{"compound": "C8H14N2O5", "space_group": "No. 9", "method": "r2SCAN+rVV10", "average QTAIM atomic volume of C [Å³]": 6.9, "average QTAIM atomic volume of H [Å³]": 5.1, "average QTAIM atomic volume of O [Å³]": 17.1, "average QTAIM atomic volume of N [Å³]": 14.0}